| Formula | Symmetry | Case | Functional | Result |
|---|---|---|---|---|
| Cu$_4$Ba$_3$Sb$_4$ | C2/m | - | r2SCAN+SOC | density of electronic states g(E) within roughly 0.4 eV on either side of the Fermi level 0.215 states/eV per atom |
| HfZrCu2Sn4 | P4mm | neutral Zr vacancy, 32-atom cell | r2SCAN | density of electronic states g(E) within roughly 0.4 eV on either side of the Fermi level 0.406 states/eV per atom |
| In$_5$Hf$_6$Sb | Cmmm | - | mBEEF | density of electronic states g(E) within roughly 0.4 eV on either side of the Fermi level 0.602 states/eV per atom |
| V$_2$Nb$_3$TaC$_3$ | P3m1 | neutral vacancy on the vanadium sublattice (v$_\text{V}$) (site 1 of 2), simulation box of 36 atoms | PBEsol | density of electronic states g(E) within roughly 0.4 eV on either side of the Fermi level 0.585 states/eV per atom |
| W$_3$Ta$_2$S$_5$Se$_5$ | Cm | neutral tungsten self-interstitial (W$_\text{i}$), simulation box of 30 atoms | HSE06+D3(BJ) | density of electronic states g(E) within roughly 0.4 eV on either side of the Fermi level 0.143 states/eV per atom |
| Ga$_2$MnMo$_3$C$_2$ | P3m1 | - | HISS | density of electronic states g(E) within roughly 0.4 eV on either side of the Fermi level 0.367 states/eV per atom; spin polarization ratio near the Fermi energy 4.83 %; largest local spin magnetic moment μ$_{spin}$ 3.477 μB |
| Y3ZnAl2 | P4/mmm | Si substituting for Al, 1 in 8 | HSE06 | density of electronic states g(E) within roughly 0.4 eV on either side of the Fermi level 0.374 states/eV per atom |
| GaZr$_4$C$_2$P | P$\bar{6}$m2 | - | r2SCAN | density of electronic states g(E) within roughly 0.4 eV on either side of the Fermi level 0.358 states/eV per atom |